Calculated properties

| Compound | Space group | Functional | Result | expt. |
|---|---|---|---|---|
| Zn3Sb2Se6 | I-43m | r²SCAN | calculated density 4.74 g/cm^3; E_compound − E_competing phases 11 meV atom⁻¹; energy of cohesion 2.83 eV/atom | - |
| Cs4KNiO4 | P2_1/c | r2SCAN+U | calculated density 4.13 g/cm^3; E_compound − E_competing phases 62 meV atom⁻¹ | - |
| (NO)F·3HF | R3 | r2SCAN+rVV10 | calculated density 1.57 g/cm^3; E_compound − E_competing phases 18 meV atom⁻¹; energy of cohesion 3.30 eV/atom | - |
| LaBeSbO5 | C2/c | r²SCAN | calculated density 5.97 g/cm^3; E_compound − E_competing phases 53 meV atom⁻¹; energy of cohesion 5.69 eV/atom | - |
| Ti2Nb2C3N | R-3m | r²SCAN | calculated density 6.52 g/cm^3; E_compound − E_competing phases 18 meV atom⁻¹; energy of cohesion 7.29 eV/atom; D(EF) 0.34 per eV per atom | - |
| TaC | R-3m | r²SCAN | calculated density 14.44 g/cm^3; E_compound − E_competing phases 9 meV atom⁻¹; energy of cohesion 8.46 eV/atom; D(EF) 0.26 per eV per atom | TaC (B1, Fm-3m): cohesive energy = 1635 kJ/mol; TaC (NaCl type, Fm-3m): density = 14.5 g/cm³ (X-ray density) |
| MgZnAsI | P3m1 | r²SCAN | calculated density 4.86 g/cm^3; energy of cohesion 2.47 eV/atom | - |
| Ca7YPd8 | Pm-3m | r²SCAN | calculated density 5.90 g/cm^3; E_compound − E_competing phases 3 meV atom⁻¹; energy of cohesion 3.92 eV/atom; D(EF) 0.29 per eV per atom | - |
| In4SeS3 | R3m | r2SCAN+rVV10 | calculated density 4.85 g/cm^3; E_compound − E_competing phases 12 meV atom⁻¹; energy of cohesion 3.48 eV/atom | - |
| WPtBe4 | F-43m | r²SCAN | calculated density 11.18 g/cm^3; energy of cohesion 4.97 eV/atom; D(EF) 0.603 per eV per atom | - |
| KLi2Ba3Cu2Po2Te6 | Cmm2 | r²SCAN | calculated density 5.97 g/cm^3; E_compound − E_competing phases 50 meV atom⁻¹; energy of cohesion 3.37 eV/atom; D(EF) 0.10 per eV per atom | - |
| Ni4BeSi | P4mm | r²SCAN | calculated density 7.53 g/cm^3; E_compound − E_competing phases 76 meV atom⁻¹; energy of cohesion 4.88 eV/atom; D(EF) 0.52 per eV per atom | - |
| MgTa3N4 | P-3m1 | r²SCAN | calculated density 12.39 g/cm^3; E_compound − E_competing phases 176 meV atom⁻¹; energy of cohesion 6.81 eV/atom; D(EF) 0.40 per eV per atom | - |
| Li3B2 | R-3m | r2SCAN+rVV10 | calculated density 1.06 g/cm^3; energy of cohesion 3.62 eV/atom; D(EF) 0.234 per eV per atom | - |
| KV4O8 | I4/m | r²SCAN | calculated density 4.28 g/cm^3; E_compound − E_competing phases 12 meV atom⁻¹; energy of cohesion 5.87 eV/atom; D(EF) 0.36 per eV per atom | - |
| ZnGa2GeN4 | I-42m | r²SCAN | calculated density 6.07 g/cm^3; E_compound − E_competing phases 6 meV atom⁻¹; energy of cohesion 4.23 eV/atom | - |
| ordered Hg0.5Zn0.5Te | Ibam | r2SCAN+rVV10 | calculated density 7.25 g/cm^3; E_compound − E_competing phases 57 meV atom⁻¹; energy of cohesion 2.15 eV/atom | - |
| ordered Ba0.5Sr0.5O | R-3m | r²SCAN | calculated density 5.57 g/cm^3; E_compound − E_competing phases 23 meV atom⁻¹; energy of cohesion 5.22 eV/atom | - |
| ordered In0.5Al0.5P | I-42d | r2SCAN+rVV10 | calculated density 3.72 g/cm^3; E_compound − E_competing phases -2 meV atom⁻¹; energy of cohesion 3.91 eV/atom | - |
| BaGa2H | P3m1 | GGA-PBEsol | calculated density 5.64 g/cm^3; E_compound − E_competing phases 87 meV atom⁻¹; D(EF) 0.56 per eV per atom | - |
| ZnAs2 | P4_12_12 | r2SCAN+rVV10 | calculated density 5.18 g/cm^3; E_compound − E_competing phases -68 meV atom⁻¹; energy of cohesion 2.80 eV/atom | ZnAs2 (P21/c): density = 5.08 g/cm³ |
| SrCoAl4 | Pmma | r²SCAN | calculated density 3.74 g/cm^3; E_compound − E_competing phases 26 meV atom⁻¹; energy of cohesion 3.84 eV/atom; D(EF) 0.36 per eV per atom | - |
| ordered GeSb0.5As1.5 | P3m1 | r2SCAN+rVV10 | calculated density 5.28 g/cm^3; E_compound − E_competing phases 47 meV atom⁻¹; energy of cohesion 3.36 eV/atom; D(EF) 0.07 per eV per atom | - |
| CoFe3IrS13 | P2_1 | r²SCAN | calculated density 4.89 g/cm^3; E_compound − E_competing phases 25 meV atom⁻¹; energy of cohesion 3.97 eV/atom | - |